DFT results

| Crystal | Case | Functional | Mean Ni-Se bond length [Å] | Shortest intermolecular C-C contact [Å] | Shortest intermolecular C-H contact [Å] | Shortest intermolecular H-H contact [Å] |
|---|---|---|---|---|---|---|
| solid Ni(C12H28NP2Se2)2 (C12H28NP2Se2 has SMILES CC(C)P(=[Se])(N=P([Se-])(C(C)C)C(C)C)C(C)C) | molecular crystal, space group P-1, 2 formula units per primitive cell | rev-vdW-DF2 | 2.376 | 3.22 | 2.74 | 2.19 |